With DFT-r2SCAN, we obtain for an O atom (bonded to 1 In and 2 Ga; 3.45 Å from the defect) at interstitial H (charge +1; as a hydroxyl; nearest metals Ga at 2.4 Å, Ga at 2.6 Å, Ga at 2.9 Å, Ga at 2.9 Å and In at 3.1 Å) in In-Ga-O in the amorphous phase (In:Ga at. ratio 1:5) (remark: such values missed their lab check; a learned potential made the glass; includes a lasting rearrangement of the glass) a quadrupole coupling C_Q of ¹⁷O of 5.73 MHz and a field-gradient asymmetry η of 0.24.

With HSE06 on r²SCAN geometries, we obtain for an O atom (bonded to 2 Ga and 1 Zn; 2.96 Å from the defect) at an O vacancy holding one H (charge -1; as H on metal; the missing O was bonded to 1 Ga and 3 Zn; nearest metals Ga at 1.8 Å, Zn at 2.6 Å, Zn at 2.6 Å, Zn at 2.7 Å and Ga at 2.8 Å) in Ga-Zn-O in the amorphous phase (Ga:Zn at. ratio 1:1) (remark: such values missed their lab check; a learned potential made the glass; metals trap two of the electrons; includes a lasting rearrangement of the glass) a quadrupole coupling C_Q of ¹⁷O of 6.11 MHz.

With HSE06 on r²SCAN geometries, we obtain for an O atom (bonded to 3 Ga; 2.88 Å from the defect) at interstitial H (charge -1; as a hydroxyl; nearest metals Ga at 2.5 Å, Ga at 2.6 Å, Ga at 2.9 Å, Ga at 3.2 Å and Ga at 3.2 Å) in amorphous Ga2O3 (remark: such values missed their lab check; a learned potential made the glass; it may ionize in a larger cell; metals trap two of the electrons) a quadrupole coupling C_Q of ¹⁷O of 5.09 MHz.

Calculations on an O atom (bonded to 1 In and 3 Zn; 2.79 Å from the defect) at an O vacancy with one H 2.9 Å away (charge -1; as H on metal; the missing O was bonded to 4 Zn; the metals nearest to the vacant site are Zn at 1.5 Å, Zn at 1.6 Å, Zn at 1.8 Å, Zn at 2.3 Å and Zn at 3.2 Å) in amorphous In-Zn oxide (In:Zn = 1:2) with LAK on r²SCAN geometries (remark: such values missed their lab check; a learned potential made the glass; it may ionize in a larger cell; metals trap two of the electrons, and in HSE06 such forms are almost never as stable as charge +1) yield a quadrupole coupling C_Q of ¹⁷O of 1.62 MHz.

Calculations on an O atom (neighbours Ga at 1.79 Å (which has 4 O), Ga at 1.82 Å (5 O); 3.53 Å from the defect) at an O vacancy with one H 3.0 Å away (charge -1; as H on metal; the missing O was bonded to 2 Ga and 2 Zn; the metals nearest to the vacant site are Ga at 1.1 Å, Ga at 1.7 Å, Zn at 2.5 Å, Ga at 3.2 Å and Zn at 3.4 Å) in Ga-Zn-O in the amorphous phase (Ga:Zn at. ratio 2:1) with DFT-r2SCAN (remark: such values missed their lab check; a learned potential made the glass; metals trap two of the electrons; includes a lasting rearrangement of the glass) yield a quadrupole coupling C_Q of ¹⁷O of -4.63 MHz and a field-gradient asymmetry η of 0.77.

Calculations on an O atom (bonded to 4 In; 2.68 Å from the defect) at an O vacancy holding two H (charge 0; as two H on metals; the missing O was bonded to 3 In; nearest metals In at 2.1 Å, In at 2.2 Å, In at 2.2 Å, In at 3.0 Å and In at 3.4 Å) in a-InGaZnO (In:Ga:Zn = 4:1:1) with HSE06 on r²SCAN geometries (remark: such values missed their lab check; a learned potential made the glass) yield a quadrupole coupling C_Q of ¹⁷O of 2.17 MHz.

Calculations on an O atom (bonded to 1 In and 2 Ga at 1.83 to 2.09 Å) in a-InGaZnO (In:Ga:Zn = 1:3:2) (sample 6, generated by quenching, no defect introduced) with HSE06 on r²SCAN geometries (remark: such values missed their lab check; a learned potential made the glass) yield a quadrupole coupling C_Q of ¹⁷O of 5.49 MHz.

With DFT-r2SCAN, we obtain for an O atom (of a hydroxyl; neighbours Ga at 1.88 Å (which has 5 O), Ga at 1.98 Å (5 O); H at 0.969 Å; 0.97 Å from the defect) at interstitial H (charge -1; as a hydroxyl; nearest metals Ga at 2.3 Å, Ga at 2.3 Å, Zn at 2.8 Å, Zn at 3.0 Å and In at 3.0 Å) in a-InGaZnO (In:Ga:Zn = 1:2:1) (remark: such values missed their lab check; a learned potential made the glass; metals trap two of the electrons, and in HSE06 such forms are almost never as stable as charge +1; includes a lasting rearrangement of the glass; the sign means little, as η is near 1) a quadrupole coupling C_Q of ¹⁷O of 6.63 MHz and a field-gradient asymmetry η of 0.86.

With DFT-r2SCAN, we obtain for an O atom (neighbours Ga at 1.82 Å (which has 4 O), In at 2.05 Å (5 O), In at 2.15 Å (6 O); 1.91 Å from the defect) at an O vacancy (charge +2; the missing O was bonded to 2 In, 1 Ga and 1 Zn; nearest metals In at 2.3 Å, In at 2.6 Å, Zn at 2.7 Å, Ga at 2.7 Å and In at 3.4 Å) in amorphous In-Ga-Zn oxide (In:Ga:Zn = 2:3:1) (remark: such values missed their lab check; a learned potential made the glass) a quadrupole coupling C_Q of ¹⁷O of 5.78 MHz and a field-gradient asymmetry η of 0.33.

With LAK on r²SCAN geometries, we obtain for an O atom (bonded to 1 Ga and 3 Zn; to 1 Ga and 2 Zn without the defect; 2.84 Å from the defect) at interstitial H (charge -1; as a hydroxyl; nearest metals Zn at 2.3 Å, Zn at 2.4 Å, Zn at 2.6 Å, Ga at 2.6 Å and Zn at 2.6 Å) in amorphous Ga-Zn oxide (Ga:Zn = 1:5) (remark: such values missed their lab check; a learned potential made the glass; metals trap two of the electrons, and in HSE06 such forms are almost never as stable as charge +1; includes a lasting rearrangement of the glass) a quadrupole coupling C_Q of ¹⁷O of 2.79 MHz.

Calculations on an O atom (bonded to 2 Ga and 1 Zn at 1.81 to 2.04 Å) in a-InGaZnO (In:Ga:Zn = 1:4:1) (sample 6, generated by quenching, no defect introduced) with DFT-r2SCAN (remark: such values missed their lab check; a learned potential made the glass) yield a quadrupole coupling C_Q of ¹⁷O of 4.88 MHz and a field-gradient asymmetry η of 0.47.

Calculations on an O atom (bonded to 1 Ga and 2 Zn; 3.01 Å from the defect) at an O vacancy holding one H (charge +1; as H on metal; the missing O was bonded to 1 In and 2 Zn; nearest metals Zn at 1.7 Å, Zn at 1.7 Å, Zn at 2.8 Å, In at 3.0 Å and In at 3.3 Å) in a-InGaZnO (In:Ga:Zn = 1:1:4) with LAK on r²SCAN geometries (remark: such values missed their lab check; a learned potential made the glass; includes a lasting rearrangement of the glass) yield a quadrupole coupling C_Q of ¹⁷O of 4.32 MHz.

Calculations on an O atom (bonded to 2 In and 1 Ga; 2.53 Å from the defect) at an O vacancy (charge 0; the missing O was bonded to 4 In; nearest metals In at 1.8 Å, In at 1.9 Å, In at 2.4 Å, In at 2.5 Å and Ga at 3.5 Å) in amorphous In-Ga oxide (In:Ga = 2:1) with DFT-r2SCAN (remark: such values missed their lab check; a learned potential made the glass) yield a quadrupole coupling C_Q of ¹⁷O of 3.71 MHz and a field-gradient asymmetry η of 0.13.

With LAK on r²SCAN geometries, we obtain for an O atom (bonded to 1 In and 3 Zn; 3.48 Å from the defect) at an O vacancy with one H 3.0 Å away (charge -1; as H on metal; the missing O was bonded to 1 In and 3 Zn; the metals nearest to the vacant site are Zn at 1.4 Å, Zn at 1.5 Å, In at 2.1 Å, Zn at 2.5 Å and Zn at 3.2 Å) in In-Zn-O in the amorphous phase (In:Zn at. ratio 1:3) (remark: such values missed their lab check; a learned potential made the glass; it may ionize in a larger cell; metals trap two of the electrons, and in HSE06 such forms are almost never as stable as charge +1) a quadrupole coupling C_Q of ¹⁷O of -2.23 MHz.

With LAK on r²SCAN geometries, we obtain for an O atom (neighbours Zn at 1.94 Å (which has 4 O), Zn at 2.00 Å (4 O), In at 2.14 Å (5 O), Zn at 2.18 Å (4 O); 2.32 Å from the defect) at an O vacancy holding two H (charge 0; as two H on metals; the missing O was bonded to 3 In and 1 Zn; nearest metals In at 2.0 Å, Zn at 2.3 Å, In at 2.5 Å, In at 2.5 Å and Zn at 2.6 Å) in a-InGaZnO (In:Ga:Zn = 2:1:3) (remark: such values missed their lab check; a learned potential made the glass) a quadrupole coupling C_Q of ¹⁷O of 1.97 MHz and a field-gradient asymmetry η of 0.55.

Calculations on an O atom (bonded to 3 In and 1 Ga at 1.85 to 2.36 Å) in In-Ga-O in the amorphous phase (In:Ga at. ratio 3:1) (sample 8, generated by quenching, no defect introduced) with HSE06 on r²SCAN geometries (remark: such values missed their lab check; a learned potential made the glass) yield a quadrupole coupling C_Q of ¹⁷O of -2.71 MHz.

With DFT-r2SCAN, we obtain for an O atom (bonded to 4 In at 2.11 to 2.27 Å) (the lower in coupling of 2 such) in amorphous In-Zn oxide (In:Zn = 1:1) (defect-free, quenched sample 6) (remark: such values missed their lab check; a learned potential made the glass) a quadrupole coupling C_Q of ¹⁷O of -2.13 MHz and a field-gradient asymmetry η of 0.40.

Calculations on an O atom (bonded to 1 In and 2 Ga; 2.86 Å from the defect) at an O vacancy (charge +2; the missing O was bonded to 2 In, 1 Ga and 1 Zn; nearest metals Zn at 2.3 Å, In at 2.5 Å, In at 2.7 Å, Ga at 2.9 Å and In at 3.1 Å) in a-InGaZnO (In:Ga:Zn = 3:1:1) with HSE06 on r²SCAN geometries (remark: such values missed their lab check; a learned potential made the glass) yield a quadrupole coupling C_Q of ¹⁷O of 5.51 MHz.

Calculations on an O atom (bonded to 4 In; 2.98 Å from the defect) at an O vacancy (charge +2; the missing O was bonded to 3 In and 1 Zn; nearest metals In at 2.3 Å, In at 2.3 Å, In at 2.6 Å, Zn at 2.7 Å and In at 3.3 Å) in In-Zn-O in the amorphous phase (In:Zn at. ratio 2:1) with HSE06 on r²SCAN geometries (remark: such values missed their lab check; a learned potential made the glass; includes a lasting rearrangement of the glass; the sign means little, as η is near 1) yield a quadrupole coupling C_Q of ¹⁷O of 1.33 MHz.

Calculations on an O atom (bonded to 3 Ga at 1.83 to 1.93 Å) in Ga-Zn-O in the amorphous phase (Ga:Zn at. ratio 5:1) (sample 4, generated by quenching, no defect introduced) with DFT-r2SCAN (remark: such values missed their lab check; a learned potential made the glass) yield a quadrupole coupling C_Q of ¹⁷O of 4.48 MHz and a field-gradient asymmetry η of 0.66.

With DFT-r2SCAN, we obtain for an O atom (bonded to 2 In, 1 Ga and 1 Zn; 3.32 Å from the defect) at interstitial H (charge +1; as a hydroxyl; nearest metals Zn at 2.4 Å, Zn at 2.4 Å, In at 2.5 Å, In at 2.6 Å and Ga at 2.7 Å) in a-InGaZnO (In:Ga:Zn = 2:1:2) (remark: such values missed their lab check; a learned potential made the glass) a quadrupole coupling C_Q of ¹⁷O of 3.85 MHz and a field-gradient asymmetry η of 0.69.

Calculations on an O atom (bonded to 1 Ga and 3 Zn; 2.48 Å from the defect) at an O vacancy (charge 0; the missing O was bonded to 1 Ga and 2 Zn; nearest metals Zn at 1.3 Å, Ga at 1.6 Å, Zn at 2.2 Å, Zn at 3.4 Å and Ga at 3.4 Å) in Ga-Zn-O in the amorphous phase (Ga:Zn at. ratio 1:2) with LAK on r²SCAN geometries (remark: such values missed their lab check; a learned potential made the glass) yield a quadrupole coupling C_Q of ¹⁷O of 2.52 MHz.

Calculations on an O atom (bonded to 4 In; 3.14 Å from the defect) at an O vacancy with one H 2.1 Å away (charge -1; as H on metal; the missing O was bonded to 3 In; the metals nearest to the vacant site are In at 1.6 Å, In at 1.8 Å, In at 2.1 Å, In at 3.6 Å and In at 3.8 Å) in amorphous In2O3 with DFT-r2SCAN (remark: such values missed their lab check; a learned potential made the glass; it may ionize in a larger cell; metals trap two of the electrons, and in HSE06 such forms are almost never as stable as charge +1) yield a quadrupole coupling C_Q of ¹⁷O of -3.49 MHz and a field-gradient asymmetry η of 0.46.

With LAK on r²SCAN geometries, we obtain for an O atom (bonded to 1 In and 2 Ga; 2.81 Å from the defect) at an O vacancy (charge 0; the missing O was bonded to 1 In and 2 Ga; nearest metals Ga at 1.5 Å, Ga at 1.7 Å, In at 2.7 Å, Ga at 3.3 Å and Zn at 3.6 Å) in amorphous In-Ga-Zn oxide (In:Ga:Zn = 3:2:1) (remark: such values missed their lab check; a learned potential made the glass) a quadrupole coupling C_Q of ¹⁷O of 4.73 MHz.

With DFT-r2SCAN, we obtain for an O atom (bonded to 1 In and 2 Ga at 1.87 to 2.05 Å) in In-Ga-O in the amorphous phase (In:Ga at. ratio 1:2) (sample 5, generated by quenching, no defect introduced) (remark: such values missed their lab check; a learned potential made the glass) a quadrupole coupling C_Q of ¹⁷O of 4.05 MHz and a field-gradient asymmetry η of 0.61.